Calculated properties

[RPBE] single adatom of Ag at a step of type A (square microfacet) on Pd(111) (remark: the same calculation in r2SCAN+rVV10 missed its lab check on metal adatoms; the slab's magnetism may be an artefact): step-foot adsorption energy, E_ads = E(slab+atom) − E(slab) − E(atom) = -2.344 eV
[r2SCAN+rVV10] single adatom of Zr at a step of type A (square microfacet) on Rh(111) (remark: this method missed its lab check on metal adatoms; the slab's magnetism may be an artefact): step-foot adsorption energy, E_ads = E(slab+atom) − E(slab) − E(atom) = -8.588 eV
[DFT (PBEsol)] a single Pt adatom at an A step (with a square microfacet) of Au(111) (remark: the same calculation in r2SCAN+rVV10 missed its lab check on metal adatoms): step-foot adsorption energy, E_ads = E(slab+atom) − E(slab) − E(atom) = -5.407 eV